With RPBE, we obtain for the (201) facet of L10 AgSbTe2 a work function of 4.59 eV.
Calculations on the (10-11) facet of HfMn6Sn6 (#191) with RPBE yield a work function of 4.24 eV.
Calculations on the (31-1) facet of Mg6AgIn3 (#11) with DFT (r2SCAN) yield a work function of 3.85 eV.
With r²SCAN+rVV10, we obtain for the (110) facet of KGa3Ge (#107) a work function of 3.51 eV.